DFT results

PdPt5Ag2 [Immm], -1.6% uniaxial strain along [001]
functional: HISS
volume: 15.4 Å^3/atom

CsLaSe2 [P-3m1]
functional: PET-OMat-S (machine-learned potential)
volume: 37.2 Å^3/atom

NiAg8 [I4/mmm]
functional: PBEsol
volume: 15.9 Å^3/atom

W4Ag [I4/m]
functional: PBEsol
volume: 15.9 Å^3/atom

AgZnInSe3 [Cm]
functional: PET-OMat-S (machine-learned potential)
volume: 27.1 Å^3/atom

Pb3SiGe4 [Amm2, #38]
functional: N12
volume: 29.0 Å^3/atom

KMg2BO3Cl2 [R32, #155]
functional: HSE06
volume: 21.6 Å^3/atom

Hf3BC3 [P4/mmm, #123]
functional: HISS
volume: 11.8 Å^3/atom

AgCuGa2Se2Te2 [C2, #5]
functional: r2SCAN
volume: 26.1 Å^3/atom

In3GaTeS3 [Pm, #6]
functional: PET-MAD-S 1.6 (machine-learned potential)
volume: 26.0 Å^3/atom

Cu2SnCl6 (copper tin chloride) [R3, #146], +1.5% (0001) biaxial strain
functional: rVV10
volume: 24.1 Å^3/atom

MgCa3O4 (magnesium calcium oxide) [P-43m, #215]
functional: HISS
volume: 16.0 Å^3/atom

RbLaSnBr6 [P312]
functional: PET-OMat-S (machine-learned potential)
volume: 43.9 Å^3/atom

Co-Cu compound CoCu3 [C2/m, #12]
functional: MACE-MPA-0 (machine-learned potential)
volume: 11.7 Å^3/atom

SiC2N4 [Pn-3m, #224]
functional: HSE06
volume: 20.9 Å^3/atom

Ti-Zr-Ag compound TiZrAg [I4mm, #107]
functional: r²SCAN+SOC
volume: 19.1 Å^3/atom

In2Al5P3As4 [R3m, #160]
functional: PBEsol
volume: 23.2 Å^3/atom

B2NP [P-4m2, #115], -1.5% (110) biaxial strain
functional: PBEsol
volume: 8.3 Å^3/atom

Be2Au [Fd-3m]
functional: PBEsol
volume: 10.8 Å^3/atom

Pb2AlTaO6 (lead aluminum tantalum oxide) [Fm-3m, #225], -1% (001) biaxial strain
functional: r2SCAN
volume: 12.0 Å^3/atom

Y2La2O (yttrium lanthanum oxide) [P4/mmm, #123]
functional: AM05
volume: 24.8 Å^3/atom

Sr6ZrO8 [Fm-3m]
functional: rigid-ion Morse (force field)
volume: 17.7 Å^3/atom

LaAgCdSb2 (lanthanum silver cadmium antimonide) [P3m1, #156]
functional: HSE06
volume: 28.7 Å^3/atom

Co-Ag-Al compound Co2AgAl [P3m1, #156]
functional: SevenNet-l3i5 (machine-learned potential)
volume: 13.8 Å^3/atom